Simulation summary

Ge₄Ta₂Ti₃Zr (Amm2, no. 38)
functional: optB88-vdW
formation energy from the elements: -0.51 eV atom⁻¹

C₂GaInNb₄ (P6̄m2, no. 187), neutral Ar interstitial defect, periodic cell with 32 atoms
functional: DFT-HSE06
N(E) within ~0.4 eV of EF: 0.317 states/eV per atom

(112̄0)-oriented ordered PbSe₀.₄Te₀.₆ surface (R3̄m, no. 166), thickness t = 4.5 Å
functional: DFT-r2SCAN
surface energy γ: 0.22 J/m²

cubic pyrochlore calcium pyroniobate, Fe-on-Nb substitution, sublattice concentration 1/8
functional: DFT-r2SCAN
remark: doubtful
substitution energy E_sub: 6.68 eV

(100)-oriented CoPt₂W surface (I4/mmm, no. 139), thickness t = 5.7 Å
functional: HSE03
largest on-site spin moment: 2.087 Bohr magnetons

La₄Pd₂Sn₅ (C2/m, no. 12), Y-on-La substitution (15-fold site), sublattice concentration 1/12
functional: DFT-HSE06
substitution energy E_sub: 0.36 eV

CaO₄Ru (I4₁/amd, no. 141), Ir-on-Ru substitution, sublattice concentration 1/8
functional: SOGGA
remark: doubtful: it includes the strain energy of another functional's geometry
substitution energy E_sub: 2.13 eV

CsCl-type CaPd, neutral O interstitial defect, periodic cell with 32 atoms
functional: DFT-r2SCAN
max. displacement of host atoms: 0.480 angstrom